Calculated properties

| Formula | Space group | System | Method | Nearest-neighbour distance d_NN of N (neighbour: Zn), charge 0 [angstrom] | Distance of the N atom from the lattice site, charge 0 [angstrom] |
|---|---|---|---|---|---|
| MgZnSe2 | P-4m2 | N on Se's site, an ordered alloy | r²SCAN+rVV10 | 1.98 | 0.03 |